cleavage of the Si–Si bond in the Si cluster model Si(OH)₃-SiH₂F by aqueous HF₂⁻, 3 additional explicit H₂O, etchant at 1 mol L⁻¹, associative reaction path / ωB97M-V/SMD//B3LYP-D4 (remark: this method missed its lab check) / Gibbs energy of the product complex relative to the separated reactants (25 °C) -121.8 kJ/mol
Ge-Ge bond-breaking attack of HF₂⁻(aq) on the GeH₂(GeH₃)-GeH₃ cluster model of germanium, microsolvated by 4 additional H2O, c(etchant) = 1 mol/L, direct path without an adduct / LC-ωPBE-D3(BJ)/SMD//B3LYP-D4 (remark: this method missed its lab check; a structure keeps a stray imaginary mode) / Gibbs energy of the product complex relative to the separated reactants (25 °C) 32.6 kJ/mol
aqueous cleavage of the Si-H bond of SiH2(NH2)-H (a cluster model of hydrogen-rich nitride or polysilazane) by HF, 3 additional explicit H₂O, etchant at 1 mol L⁻¹, associative reaction path / r²SCAN-D4/SMD//B3LYP-D4 (remark: this method missed its lab check) / Gibbs energy of the product complex relative to the separated reactants (25 °C) -129.8 kJ/mol
attack of two HF molecules in water that cleaves the Si–O bond of Si(OSiH₃)₃-OSiH₃ (a molecular model of SiO₂), associative mechanism, 3 additional explicit waters, preformed etchant complex at 1 mol/L / ωB97M-V/C-PCM//B3LYP-D4 (remark: this method missed its lab check) / Gibbs energy of the product complex relative to the separated reactants (25 °C) 41.6 kJ/mol
the aqueous cleavage of the Si-Si bond of SiH(SiH3)2-SiH3 (a cluster model of silicon) by HF2⁻, 2 further explicit waters, etchant at 1 mol/L, associative path / ωB97M-V/C-PCM//B3LYP-D4 (remark: this method missed its lab check) / Gibbs energy of the product complex relative to the separated reactants (25 °C) -52.4 kJ/mol
H₃PO₄-mediated Si–O bond scission in the SiO₂ model cluster Si(OH)₂F-OSiH₃ in water, no added explicit water, 1 mol L⁻¹ etchant, associative reaction path / LC-ωPBE-D3(BJ)/SMD//B3LYP-D4 (remark: this method missed its lab check) / Gibbs energy of the product complex relative to the separated reactants (25 °C) 31.7 kJ/mol
aqueous cleavage of the In-O bond of In(OH)2(H2O)-OGa(OH)2(H2O) (a cluster model of an oxide of In, Ga, Zn or Sn, such as IGZO or ITO) by H2O2 (keeping its O-O bond), 3 added explicit waters, c(etchant) = 1 mol/L, via initial addition of the new group to the metal / ωB97M-V/SMD//B3LYP-D4 (remark: this method missed its lab check; includes the metal's uptake of water; the metal may hold too few waters; forms with a further bridge, which can be much lower, were left out) / Gibbs energy of the product complex relative to the separated reactants (25 °C) -25.7 kJ/mol
the aqueous cleavage of the Ge-O bond of Ge(OH)F2-OSiH3 (a cluster model of SiGe's oxide) by HF2⁻, 3 further explicit waters, etchant at 1 mol/L, associative path / ωB97M-V/C-PCM//B3LYP-D4 (remark: this method missed its lab check) / Gibbs energy of the product complex relative to the separated reactants (25 °C) -57.3 kJ/mol